First-principles data

compound, symmetry, system, theory, remark, specific surface energy [J/m^2], expt.
alpha-sodium metavanadate, -, "(001) slab, film 5.5 angstroms in thickness", PBEsol+U, doubtful: it includes the strain energy of another functional's geometry, 0.44, -
TiCs2Cl4Br2, No. 44, "(110) slab, film 6.0 angstroms in thickness", DFT (PBEsol), -, 0.07, -
copper, -, "(111) slab, film 8.4 angstroms in thickness", rSCAN, -, 1.53, Cu (Fm-3m): mean surface energy = 1.72 J/m² (solid at melting point)
CsCl-type cesium bromide, -, "(110) slab, film 12.0 angstroms in thickness", SCAN, doubtful: it includes the strain energy of another functional's geometry, 0.17, -
lanthanum rhodium germanide LaRhGe3, No. 107, "(100) slab, film 6.6 angstroms in thickness", MACE-MPA-0 (machine-learned potential), -, 0.92, -
gallium aluminum antimonide Ga2AlSb3, No. 119, "(100) slab, film 4.4 angstroms in thickness", PBE+D4, doubtful: it includes the strain energy of another functional's geometry, 0.61, -
ThCr2Si2-type BaPd2As2, I4/mmm, "(100) surface, 4.5 Å film", r2SCAN meta-GGA, doubtful: it includes the strain energy of another functional's geometry, 0.66, -
CdBiS2Br, C2/m, "(100) surface, 13.2 Å film", DFT (PBE), -, 0.29, -
europium hexaboride, No. 221, "(110) slab, film 14.6 angstroms in thickness", DFT (PBEsol), -, 3.15, -
Co-Ni-Al compound CoNiAl2, No. 123, "(110) slab, film 6.1 angstroms in thickness", MACE-MPA-0 (machine-learned potential), -, 1.78, -
titanium nickel germanide TiNiGe2, No. 31, "(010) slab, film 11.8 angstroms in thickness", DFT (PBE), -, 1.05, -
gold, -, "(110) slab, film 7.2 angstroms in thickness", DFT (PBE), doubtful: it includes the strain energy of another functional's geometry, 0.85, Au (Fm-3m): mean surface energy = 1.35 J/m² (solid-vapor interface)
InGaN2, P3m1, "(11-20) surface, 10.1 Å film", revPBE+D3(BJ), doubtful: it includes the strain energy of another functional's geometry, 1.66, -
hafnium antimonide Hf3Sb, No. 194, "(0001) slab, film 7.7 angstroms in thickness", PET-OMAD-S (machine-learned potential), -, 1.41, -
WMo2Ni2, C2/m, "(100) surface, 7.9 Å film", DFT (PBE), -, 2.73, -
Hg-Sn compound HgSn3, No. 194, "(0001) slab, film 11.0 angstroms in thickness", PET-OMAD-S (machine-learned potential), -, 0.35, -